Simulation summary

When the band of the Ge-Cl stretch of Cl bonded to Ge (mixed with the motion of the slab's own bonds; 8 modes per cell) on Ge(100)-(2×1)-Cl phase with all dimers doubly occupied as Cl–Ge–Ge–Cl (1.3 nm² per periodic cell) is calculated with GGA-PBEsol (remark: not checked against measurements), the infrared intensity (per cell, field normal to the surface) is 57 km/mol.

We ran HSE06 (relaxed in HSE06) on interstitial O in amorphous In-Ga oxide (In:Ga = 1:5) (at a site where it rests at charge 0 as a peroxide ion, with O bonded to Ga at 1.95 Å, Ga at 1.98 Å, and O bonded to Ga at 1.92 Å, In at 2.58 Å) (remark: a learned potential made the glass; not checked against measurements, and a related check on crystals missed; one site in one model) and found that its effective correlation energy U is -0.38 eV.

When a Zn atom (bonded to 4 O; 3.54 Å from the defect) at interstitial H (charge -1; as H on metal; nearest metals Zn at 1.6 Å, Zn at 1.6 Å, Zn at 2.6 Å, Zn at 2.8 Å and Zn at 3.5 Å) in gallium zinc oxide (amorphous, 1 Ga per 2 Zn) is calculated with r²SCAN (remark: not checked against measurements; a learned potential made the glass; usually not the lowest form at this charge; includes a lasting rearrangement of the glass; without the cell's charged background, about 0.2 eV higher per unit of positive charge; with the core hole its sign may differ), the initial-state Zn 1s binding-energy shift (relative to its element's mean in the defect-free film) is -0.20 eV and the initial-state Zn 1s binding-energy shift (relative to the same atom without the defect) is -0.15 eV.

When substitutional aluminum on the zirconium site neighboring an oxygen-site vacancy in HZO in Pc (polar o-phase, (001) planes stacked Hf/Zr/Hf/Zr, q = -1, O site with 2 × d(Hf–O) of 2.12–2.24 Å and 2 × d(Zr–O) of 2.15–2.26 Å) is calculated with r²SCAN (remark: such values missed their lab check), the initial-state O 1s binding-energy shift from the perfect crystal (one atom 3.0 Å from the defect's centre) is -0.31 eV, the initial-state O 1s binding-energy shift from the perfect crystal (one atom 3.1 Å from the defect's centre) is -0.10 eV, the initial-state O 1s binding-energy shift from the perfect crystal (one atom 3.3 Å from the defect's centre) is 0.03 eV, the initial-state O 1s binding-energy shift from the perfect crystal (one atom 3.5 Å from the defect's centre) is -0.12 eV and the initial-state O 1s binding-energy shift from the perfect crystal (one atom 3.7 Å from the defect's centre) is -0.10 eV.

We ran transition-state theory on ωB97M-V//r2SCAN+rVV10 on the reaction OH* + BuNH2 → C4H10N* + H2O (BuNH2 = butylamine) on amorphous Al2O3 with 7.2×10¹⁴ OH/cm² (1.11 nm² periodic slab, gas held at 10 Pa) (remark: r2SCAN+rVV10 missed its lab check on sticking probabilities; one patch of a glass that a learned potential made; the slab has a lower form) and found that its Arrhenius activation energy of the reaction from the adsorbed state (250 °C) is 1.66 eV, its log10 of the rate constant of the reaction from the adsorbed state in s⁻¹ (250 °C) is -3.1, its log10 of the reverse rate constant in s⁻¹ (250 °C) is 9.7 and its log10 of the reaction probability per collision (250 °C) is -6.1.

We ran RPBE//rev-vdW-DF2 on H abstraction from adsorbed BHOC(CH3)(CHC(CH3)(O)), giving BOC(CH3)(CHC(CH3)(O))* + H*, on Co(0001) (remark: not checked against measurements) and found that its reaction energy (each species adsorbed separately) is 0.05 eV.

When hafnium silicon selenide in P4/nmm (r2SCAN-relaxed structure) is calculated with LAK, the mean Fermi velocity is 8.30 ×10⁵ m/s.

When HBr-adsorbed a-InGaZnO4 (6.0 HBr/nm², initially bare surface) (1.16 nm² slab cell) is calculated with r2SCAN+rVV10 (remark: a rebuilt layer, which a real surface needn't reach; one patch of a glass that a learned potential made), the number of broken back bonds in the cell is 10.